DFT results

non-crystalline InGaZnO4 formed by cooling at 270 kelvin per picosecond, O atom (bonded to 2 Ga and 1 Zn; 3.56 Å from the defect) at interstitial H (charge -1; as a hydroxyl; nearest metals Ga at 2.4 Å, In at 2.5 Å, Zn at 2.5 Å, In at 2.8 Å and In at 2.8 Å)
functional: r2SCAN
remark: such values missed their lab check; a learned potential made the glass; metals trap two of the electrons, and in HSE06 such forms are almost never as stable as charge +1; includes a lasting rearrangement of the glass
quadrupole coupling C_Q of ¹⁷O: 5.57 MHz
field-gradient asymmetry η: 0.57